## Bi2In8Zn (space group No. 71)
r²SCAN results
states at the Fermi level: 0.44 per eV per atom

## Ag8Cu4Sr (space group No. 139)
r²SCAN results
colour CIELAB (L*): 89
colour CIELAB (a*): 2
colour CIELAB (b*): 14
colour CIELAB (C*): 14